Computed values

At the HSEsol level, the (010) surface of LiSeAsS (Cm) (13.2 Å film) shows a calculated min. direct gap of 1.017 eV.

At the HSE06 level, a (11-20)-oriented surface of rhombohedral LaZnPS (R-3m, no. 166) (thickness t = 8.6 Å) shows a conduction band minimum below the vacuum level of 2.46 eV.

According to PBEsol, a neutral Nb-on-Pd antisite (site 1 of 5) in NbPd14Al (P4/mmm) (32-atom cell) has a density of states within about 0.4 eV of the Fermi energy of 0.855 states/eV per atom.

At the SevenNet-0 (machine-learned potential) level, CaHf2Ir2 (Fmmm) shows a volume per atom of 22.1 Å^3/atom.

According to HSEsol, a neutral Ca vacancy in a sheet of Ca2PbBr6 (27-atom cell) has a valence band maximum below the vacuum level of 7.75 eV.

At the r2SCAN level, orthorhombic Pt10ZnHgAl4 (Immm, no. 71) shows an avg. distance from Hg to its 12 NNs of 2.836 Å.

According to PBEsol, a neutral oxygen monovacancy (site 12 of 12) in triclinic PbBi3Fe3TiO12 (P1, no. 1) (40-atom host supercell, chemical potentials taken from the elemental phases) (remark: not the ground state) has a formation enthalpy of 3.46 eV.

At the r2SCAN level, a (010)-oriented surface of orthorhombic Ca6Pd5Ag (Cmmm, no. 65) (thickness t = 14.9 Å) shows a vacuum work function of 2.84 eV.

According to HSE06, hexagonal Ti5In3 (P6_3/mcm, no. 193) has a density of states within about 0.4 eV of the Fermi energy of 0.754 states/eV per atom.

According to r2SCAN, Sr2Pd3AuGa4 (P-4m2) has a density of states within about 0.4 eV of the Fermi energy of 0.476 states/eV per atom.

According to rVV10, MnSnS4 (P2/m) has a ΔHf of -0.56 eV/atom.

According to EV93, a neutral S-on-W antisite (3-fold site) in W2V2S5Te3 (Pm) (24-atom cell) has a density of states within about 0.4 eV of the Fermi energy of 0.376 states/eV per atom.

At the r2SCAN level, a (101)-oriented surface of tetragonal V8Cr (I4/mmm, no. 139) (thickness t = 8.4 Å) shows a surface energy σ of 2.88 J/m2.

At the PBEsol level, tetragonal NdGa6 (P4/nbm, no. 125) shows a density of states within about 0.4 eV of the Fermi energy of 1.037 states/eV per atom, a spin polarisation near the Fermi level of 73.35 % and a largest atomic spin magnetic moment of 3.085 μ_B.

According to r2SCAN, a (10-11)-oriented surface of 4H-silver (P6_3/mmc, no. 194) (thickness t = 4.2 Å) has a density of states within about 0.2 eV of the Fermi energy of 0.283 states/eV per atom.

According to r2SCAN, sulfur substituting for phosphorus in tetragonal SrRhPF (P4/nmm, no. 129) (on 1 of 8 sublattice sites) has a substitution energy of -0.04 eV.

At the DD-RSH-CAM level, antimony substituting for phosphorus (site 4 of 4) in triclinic In7P4As3 (P1, no. 1) (on 1 of 8 sublattice sites) shows a calculated largest spacing between adjacent energy levels near the Fermi level of 0.721 eV and a calculated energy gap between occupied and unoccupied states of 0.721 eV.

At the r2SCAN+SOC level, a (110)-oriented surface of cubic YScPt2 (Fm-3m, no. 225) (thickness t = 9.5 Å) shows a vacuum work function of 3.27 eV.

According to PBEsol, tantalum substituting for rhenium in tetragonal Ba2CaReO6 (on 1 of 4 sublattice sites) has a unit-cell parameter a of 5.880 Å, a lattice parameter c of 8.394 Å, an average distance from the impurity site to the 6 nearest atoms of 1.990 Å and a relative change in mean atomic volume of 1.022 %.

At the PBEsol level, hexagonal Hf3RhCo2Al3 (P-62m, no. 189) shows a volume per atom of 15.5 Å^3/atom.

According to PBEsol, rhombohedral Y2BiSbO6 (R3, no. 146) has a CBM effective mass of 0.82 mₑ.

At the r2SCAN+D3(BJ) level, monoclinic ZrNbSn2S8 (Pm, no. 6) shows a density of states within about 0.4 eV of the Fermi energy of 0.210 states/eV per atom.

At the HSE06 level, a neutral hafnium monovacancy in a sheet of Ag2HfCl6 (36-atom supercell) shows a conduction band minimum below the vacuum level of 6.66 eV.

At the LDA level, BiInSe3 (Pnma) (remark: doubtful: it includes the strain energy of another functional's geometry) shows a ΔHf of -0.39 eV/atom.

According to r2SCAN, a (001)-oriented surface of cubic LaIrGe (P2_13, no. 198) (thickness t = 9.7 Å) has a density of states within about 0.2 eV of the Fermi energy of 0.589 states/eV per atom.

According to vdW-DF2, a (10-10)-oriented surface of rhombohedral ScHfP2 (R-3m, no. 166) (thickness t = 10.6 Å) (remark: doubtful: it includes the strain energy of another functional's geometry) has a surface energy σ of 1.81 J/m2.

According to r2SCAN+SOC, the (110) surface of Mg2Nb2O7 (C2/m) (15.5 Å film) has a valence band maximum below the vacuum level of 7.53 eV.

At the vdW-DF2 level, the (110) surface of WMn2Si (Fm-3m) (10.1 Å film) shows a density of states within about 0.2 eV of the Fermi energy of 0.766 states/eV per atom, a spin polarisation near the Fermi level of -33.17 % and a largest atomic spin magnetic moment of 0.820 μ_B.

According to r2SCAN, a neutral zinc-on-cadmium antisite (site 1 of 3) in monoclinic Mg2Cd3Zn3S8 (Pm, no. 6) (32-atom host supercell, chemical potentials taken from the elemental phases) has a formation enthalpy of -0.29 eV.

At the MACE-MPA-0 (machine-learned potential) level, a (100)-oriented surface of tetragonal TiRh5Zn2 (I4/mmm, no. 139) (thickness t = 9.8 Å) shows a surface energy σ of 2.00 J/m2.

At the LDA level, the (001) surface of IrCo6Ni5 (Immm) (10.4 Å film) shows a vacuum work function of 4.55 eV.

At the PET-MAD-S 1.6 (machine-learned potential) level, a neutral In vacancy (site 2 of 2) in In3AlN2P2 (Pmm2) (32-atom cell, from the pure elements) shows a formation enthalpy of 4.41 eV.